Calculated properties

Q: What does r²SCAN with independent particles and r²SCAN0's gap give for La5Si3O13 in P63/m (gap: own, wavelength: 589, thickness: 500)?
A: The spread in the absorption edge across light polarizations is 0.00 eV, the optical absorption coefficient α at 589 nm is 25.59 per μm, the theoretical maximum solar cell efficiency for a film 500 nm thick is 17.5 % and the high-frequency dielectric constant ε∞ in the independent-particle approximation is 4.21.

Task: estimate the r²SCAN with independent particles and r²SCANh's gap result for monoclinic Zn3TeSe2 in Cc, no. 9 (gap: own, wavelength: 589, thickness: 500).
Answer: spread in the absorption edge across light polarizations 0.07 eV, optical absorption coefficient α at 589 nm 0.00 per μm, theoretical maximum solar cell efficiency for a film 500 nm thick 14.6 % and high-frequency dielectric constant ε∞ in the independent-particle approximation 6.51

Q: What does r²SCAN+U with independent particles and r²SCAN+U's gap give for double perovskite Ca2FeWO6 in P21/c (gap: own, wavelength: 500, thickness: 500)?
A: The spread in the absorption edge across light polarizations is 0.21 eV, the optical absorption coefficient α at 500 nm is 13.14 per μm, the theoretical maximum solar cell efficiency for a film 500 nm thick is 19.0 % and the high-frequency dielectric constant ε∞ in the independent-particle approximation is 5.12.

Q: What does r²SCAN with independent particles and HSE06's gap give for monoclinic Ga2Te5 in C2/m, no. 12?
A: The spread in the absorption edge across light polarizations is 0.26 eV, the high-frequency dielectric constant ε∞ in the independent-particle approximation is 13.94, the theoretical maximum solar cell efficiency for a film 500 nm thick is 14.8 % and the optical absorption coefficient α at 589 nm is 30.18 per μm.

Task: estimate the r²SCAN+rVV10 with independent particles and HSE06's gap result for Cu2ZnSiS4 in Pmn21.
Answer: spread in the absorption edge across light polarizations 0.24 eV, high-frequency dielectric constant ε∞ in the independent-particle approximation 6.27, theoretical maximum solar cell efficiency for a film 500 nm thick 5.2 % and optical absorption coefficient α at 589 nm 0.00 per μm

Q: What does r²SCAN with independent particles and G0W0's gap give for PbSb2O6-type CaSb2O6 (gap: G0W0, wavelength: 589, thickness: 500)?
A: The spread in the absorption edge across light polarizations is 0.08 eV, the optical absorption coefficient α at 589 nm is 0.00 per μm, the theoretical maximum solar cell efficiency for a film 500 nm thick is 0.0 %, the high-frequency dielectric constant ε∞ in the independent-particle approximation is 3.10 and the Abbe's number is 60.4.

Task: estimate the r²SCAN with independent particles and HSE06's gap result for chalcopyrite LiGaTe2 in I-42d, no. 122 (gap: HSE06, wavelength: 589, thickness: 500).
Answer: spread in the absorption edge across light polarizations 0.18 eV, optical absorption coefficient α at 589 nm 0.00 per μm, theoretical maximum solar cell efficiency for a film 500 nm thick 9.1 % and high-frequency dielectric constant ε∞ in the independent-particle approximation 6.68